At the DFT (LDA) level, Al3InGa2N6 (P1) shows an energy of mixing ΔE_mix (reference states: AlGaN2 and AlInN2, both in space group Cm) of 12.86 meV/atom.